Simulation summary

Q: What does DFT (PBE) give for PtPdNi2Si4 (space group Pm) (+2.4% isotropic strain within the (010) plane)?
A: The DOS near E_F (about ±0.2 eV) is 0.305 states/eV per atom.

Task: estimate the GW (G0W0@PBE) result for Zr2Fe2AsI (space group R3m).
Answer: calculated band gap 0.24 eV